{"compound": "Na3RhCl6", "space_group": "P-31c", "method": "r2SCAN", "bulk modulus [GPa]": 23}
{"compound": "CuInHfSe2S", "space_group": "Cmcm", "method": "r2SCAN", "volume [Å³ per atom]": 22.3}
{"compound": "HfInCuS3", "space_group": "P2_1/m", "method": "r2SCAN", "bulk over shear modulus": 1.81, "longitudinal sound speed [km/s]": 3.54, "transverse sound speed [km/s]": 2.00, "mean sound speed [km/s]": 2.22, "Debye temperature [K]": 236, "minimum lattice thermal conductivity [W/(m K)]": 0.53}
{"compound": "sodium cadmium sulfate", "space_group": "C2/c", "method": "r2SCAN", "electron mass (at 6° from the normal to the bc plane) [m_e]": 0.47, "electron mass (across that direction) [m_e]": 0.65}
{"compound": "Sc6SbAs3P2", "space_group": "C2/m", "method": "HSE06", "theoretical band gap with spin-orbit coupling [eV]": 0.00}
{"compound": "Zn4CaBa", "space_group": "Immm", "method": "r2SCAN", "mean Bader basin volume (Ba) [Å³]": 27.9, "mean Bader basin volume (Ca) [Å³]": 16.1, "mean Bader basin volume (Zn) [Å³]": 26.4}
{"compound": "GaPtTiMg", "space_group": "F-43m", "method": "r2SCAN", "mean Bader basin volume (Mg) [Å³]": 5.2, "mean Bader basin volume (Ti) [Å³]": 10.6, "mean Bader basin volume (Pt) [Å³]": 28.0, "mean Bader basin volume (Ga) [Å³]": 19.8}
{"compound": "NpCu2Cs3Cl9", "space_group": "P-3m1", "method": "r2SCAN+U+rVV10", "net moment [μB per atom]": 0.00}